When Rb3K2CuAsP in R-3m (R-3m order with 100% unlike pairs) is calculated with r2SCAN+D4+SOC, the computed energy band gap is 1.13 eV.
We ran HSE06 hybrid DFT on AlP2N3 in P-3m1 and found that its computed energy band gap is 0.00 eV.
We ran HSE06 hybrid DFT on silver hydrogen difluoride (AgHF2) in P6_3/mmc (+2.4% biaxial strain in the (0001) plane, other dimensions held) and found that its computed energy band gap is 3.81 eV.
We ran mTASK on W2MoS4Te2 in Cm (+1% uniaxial strain along [010]) and found that its computed energy band gap is 1.10 eV.
We ran HSE06 hybrid DFT on NaLi2MoO4 in P-42_1m and found that its computed energy band gap is 0.00 eV.
Measurements on unstrained ZrO2 (phase not stated) find a band gap of 5.6 eV. When orthorhombic-I zirconium(IV) oxide (+1.6% biaxial strain in the (001) plane, other dimensions held) is calculated with GW (G0W0@HSE06), the computed energy band gap is 5.57 eV.
We ran DFT-LDA on Al5Sc3 in Cmmm and found that its computed energy band gap is 0.00 eV.
When CoNiGe2Si2 in R3m is calculated with r2SCAN meta-GGA, the computed energy band gap is 0.00 eV.
When SrPdO3 in P63/mmc is calculated with GGA-PBEsol, the computed energy band gap is 1.27 eV.
When Ag7Cu in P4/mmm is calculated with HSE12s, the computed energy band gap is 0.00 eV.
When La8IrRuZn6 in Cmmm (at 3 GPa) is calculated with r2SCAN meta-GGA, the computed energy band gap is 0.00 eV.
In experiments on In2Ge2O7 (C2/m), the band gap is 4.43 eV. We ran GGA-PBEsol on indium digermanate (In2Ge2O7) in P4_32_12 and found that its computed energy band gap is 1.80 eV.
When Tl2LiCrH6 in P-3m1 is calculated with HSE06 hybrid DFT, the computed energy band gap is 1.17 eV.
When ruthenium tetraoxide (RuO4) in C2/c (-1% biaxial strain in the (001) plane) is calculated with DFT-LDA, the computed energy band gap is 2.59 eV.
When CrAu2Ni in I-4m2 (-3.6% uniaxial strain along [110], other dimensions held) is calculated with PBEsol+DMFT, the computed energy band gap is 0.00 eV.
When Ta2Mn3Au in P6_3/mmc is calculated with HSE06 hybrid DFT, the computed energy band gap is 0.00 eV.
We ran GGA-PBEsol on MnCo2Al3 in P4/mmm and found that its computed energy band gap is 0.00 eV.
We ran M05-2X on RhSnTe in P21/c (at 1 GPa) and found that its computed energy band gap is 2.72 eV.
When Ir3Zn4 in R-3m is calculated with MGGAC, the computed energy band gap is 0.00 eV.
In the lab, GeTe2 (phase not stated) shows an optical gap of 0.84 eV (film, annealed at 80 °C, partly crystallised, Tauc plot). We ran HSE06 hybrid DFT on germanium ditelluride (GeTe2) in Pa-3 (on the lattice of PbTe2) and found that its computed energy band gap is 0.74 eV.
We ran BLYP+D3 on SrCaSe4 in P4/nbm and found that its computed energy band gap is 0.69 eV.
When 2H-barium nickel trioxide (-2% biaxial strain in the (11-20) plane) is calculated with TPSSh, the computed energy band gap is 2.53 eV.
When Cd2Pb2SbPAs2 in P1 (on the lattice of Mg2Pb2SbPAs2) is calculated with GGA-PBEsol, the computed energy band gap is 0.00 eV.
When Mg2ZnHgTe4 in Pm is calculated with vdW-DF-cx, the computed energy band gap is 1.22 eV.